r2SCAN with HSE06 band edges gives a vacant La site (Va(La)) in monoclinic LaTaO4 a N_unpaired (q = +1) of 0.00. r2SCAN with HSE06 band edges gives Ni at the Bi position (Ni(Bi)) in monoclinic Bi2O2(SO4) (C2/c) a N_unpaired (q = +3) of 2. r2SCAN with HSE06 band edges gives an O antisite on the N site (O(N)) in monoclinic Hf3O3N2 (Cm) (site 2a at 0.82 0 0.06) a N_unpaired (q = -1) of 0.00. r2SCAN+rVV10 with HSE06 band edges gives interstitial In (In(i)) in cubic In7GaP8 (F-43m) (remark: further charges may be stable) a N_unpaired (q = +3) of 0.00, a N_unpaired (q = +2) of 1 and a N_unpaired (q = +1) of 0.00. r2SCAN with HSE06 band edges predicts that a vacant O site (Va(O)) in monoclinic InNbO4 (C2/m) (site 4i at 0.13 0 0.99) has a N_unpaired (q = -2) of 2. r2SCAN+rVV10 with HSE06 band edges gives a vacant H site (Va(H)) in monoclinic BaSn2O2(OH)2 (P21/m) (site 2e at 0.7 0.25 0.78) (remark: further charges may be stable) a N_unpaired (q = +1) of 0.00, a N_unpaired (q = 0) of 1 and a N_unpaired (q = -1) of 0.00. r2SCAN+rVV10 with HSE06 band edges predicts that a vacant Sc site (Va(Sc)) in monoclinic Sr3ScP3 (P21/c) has a N_unpaired (q = +3) of 0.00, a N_unpaired (q = +1) of 0.00, a N_unpaired (q = -2) of 1 and a N_unpaired (q = -3) of 0.00. r2SCAN+rVV10 with HSE06 band edges predicts that Mg at the Cu position (Mg(Cu)) in I-Cu2WS4 has a N_unpaired (q = -1) of 2. r2SCAN with HSE06 band edges predicts that Ag at the Ge position (Ag(Ge)) in zinc blende GeSi has a N_unpaired (q = -2) of 1. r2SCAN with HSE06 band edges predicts that Ca on W's site in Ba2CaWO6 (I4/m) has a N_unpaired (q = 0) of 2. r2SCAN with HSE06 band edges gives La vacancy in LaSb3O9 (Cmcm) a N_unpaired (q = +3) of 2. r2SCAN with HSE06 band edges gives a vacant vanadium site (Va(V)) in monoclinic V2O3(SeO4)2 (C2/c) a N_unpaired (q = +3) of 2. r2SCAN+rVV10 with HSE06 band edges predicts that a vacant S site (Va(S)) in triclinic ScPSe3S (P-1) (remark: further charges may be stable) has a N_unpaired (q = +2) of 0.00, a N_unpaired (q = +1) of 1 and a N_unpaired (q = 0) of 0.00. r2SCAN with HSE06 band edges gives a Ni antisite on the Ca site (Ni(Ca)) in rhombohedral Ca4NiO6 (R-3c) (site 6a at 0 0 0.25) (remark: further charges may be stable) a N_unpaired (q = +2) of 0.00 and a N_unpaired (q = 0) of 2. r2SCAN+rVV10 with HSE06 band edges predicts that N at the Se position (N(Se)) in antifluorite Na2Se has a N_unpaired (q = +3) of 2. r2SCAN with HSE06 band edges gives a vacant Zr site (Va(Zr)) in cubic perovskite BaZrO3 a N_unpaired (q = +4) of 2. r2SCAN with HSE06 band edges predicts that W at the Ta position (W(Ta)) in tetragonal ZnTa2O6 (P42/mnm) has a N_unpaired (q = -3) of 2. r2SCAN with HSE06 band edges gives a Sc antisite on the Cu site (Sc(Cu)) in delafossite CuScO2 (R-3m) (remark: further charges may be stable) a N_unpaired (q = -4) of 0.00. r2SCAN with HSE06 band edges gives a vacant H site (Va(H)) in monoclinic CdSO4·H2O (P21/c) (site 4e at 0.43 0.07 0.3) a N_unpaired (q = +1) of 0.00, a N_unpaired (q = 0) of 1 and a N_unpaired (q = -1) of 0.00. r2SCAN with HSE06 band edges gives Fe at the Ba position (Fe(Ba)) in rhombohedral Ba2NH (R-3m) a N_unpaired (q = +4) of 2. r2SCAN with HSE06 band edges gives a vacant W site (Va(W)) in orthorhombic WO3 (Pbcm) (remark: The perfect crystal gains by a distortion that a defect or a carrier set off in the larger supercell, so it is probably unstable at 0 K, and these numbers are for the undistorted form) a N_unpaired (q = +2) of 2. r2SCAN with HSE06 band edges predicts that Nb vacancy in Ba4Nb2TeO12 (R3m) (site 3a at 0 0 0.29) has a N_unpaired (q = -2) of 1 and a N_unpaired (q = -3) of 0.00. r2SCAN with HSE06 band edges gives a vacant Si site (Va(Si)) in monoclinic Ca4SiN4 (P21/c) a N_unpaired (q = 0) of 2. r2SCAN with HSE06 band edges predicts that a N antisite on the Ga site (N(Ga)) in monoclinic La2GaN3 (C2/c) (remark: further charges may be stable) has a N_unpaired (q = +3) of 1 and a N_unpaired (q = -3) of 1. r2SCAN with HSE06 band edges gives Ti vacancy in TiSn9O20 (C2/m) a N_unpaired (q = +4) of 2. r2SCAN with HSE06 band edges predicts that a vacant O site (Va(O)) in NZP-type SrZr4(PO4)6 (site 18f at 0.0 0.18 0.09) has a N_unpaired (q = -2) of 2. r2SCAN+rVV10 with HSE06 band edges gives interstitial Se (Se(i)) in triclinic CuTiPSe5 (P-1) a N_unpaired (q = -2) of 2. r2SCAN with HSE06 band edges predicts that interstitial H in ZnAu2F8 (P21/c) has a N_unpaired (q = -1) of 2. r2SCAN+rVV10 with HSE06 band edges gives interstitial Cu (Cu(i)) in monoclinic WO(P2O7) (C2/m) (remark: further charges may be stable) a N_unpaired (q = +3) of 2. r2SCAN with HSE06 band edges gives Bi vacancy in tetragonal scheelite BiVO4 (I41/a) a N_unpaired (q = +1) of 2. r2SCAN with HSE06 band edges gives an O antisite on the F site (O(F)) in monoclinic Sr3B6O11F2 (P21) (site 2a at 0.34 0.44 0.9) a N_unpaired (q = 0) of 1 and a N_unpaired (q = -1) of 0.00. r2SCAN with HSE06 band edges gives interstitial O in Al2Ge2O7 (C2/c) a N_unpaired (q = +2) of 2.